Calculated properties

When P2 Pd1 Rb2(1 0 0) (Cmcm) (film thickness 13.0 Å) is calculated with HSEsol, the calculated lowest direct bandgap is 1.111 eV. We ran PET-OMAD-S (machine-learned potential) on Ba3Zn2P4 (C2/m) and found that its bulk modulus B is 46 GPa.